Computed values

formula & symmetry & case & method & DOS within ~0.2 eV of E$_{F}$ [states/eV per atom] \\
\hline
N$_{4}$Zr$_{5}$ & R$\bar{3}$m & at 10 GPa & PBEsol & 0.469 \\
AsP$_{2}$SeY$_{4}$ & P2/m & - & r²SCAN+SOC & 0.208 \\